| crystal | space group | method | result |
|---|---|---|---|
| orthorhombic Mg₅CuAu₆ | #71 | r2SCAN | ρ × λ (worst axis) 11.5 ×10⁻¹⁶ Ω m² |
| rhombohedral Zr₂Co₃Sn₂ | #160 | r2SCAN | ρ × λ (worst axis) 30.8 ×10⁻¹⁶ Ω m² |
| trigonal La₂RhPd₃In₂ | #156 | r2SCAN | ρ × λ (worst axis) 26.8 ×10⁻¹⁶ Ω m² |
| Sc3OsC4 | Immm | r2SCAN | ρ × λ (worst axis) 56.5 ×10⁻¹⁶ Ω m² |
| Hf2NiCu3 | P4mm | r2SCAN | ρ × λ (worst axis) 64.6 ×10⁻¹⁶ Ω m²; transport spin polarisation -22 % |
| orthorhombic PdAg₃ | #59 | r2SCAN | ρ × λ (worst axis) 11.9 ×10⁻¹⁶ Ω m² |
| trigonal LaYNi₂P₂ | #164 | r2SCAN | ρ × λ (worst axis) 50.1 ×10⁻¹⁶ Ω m² |
| Ti2Mn | Cmcm | r2SCAN | ρ × λ (worst axis) 43.1 ×10⁻¹⁶ Ω m² |
| Sr2PtZn | Amm2 | r2SCAN | ρ × λ (worst axis) 29.2 ×10⁻¹⁶ Ω m² |
| tetragonal CaAuAl₆ | #123 | r2SCAN | ρ × λ (worst axis) 33.5 ×10⁻¹⁶ Ω m² |
| Hf2ZrN | Cmmm | r2SCAN | ρ × λ (worst axis) 24.9 ×10⁻¹⁶ Ω m² |
| D022 VPt3 | I4/mmm | r2SCAN | ρ × λ (worst axis) 13.6 ×10⁻¹⁶ Ω m² |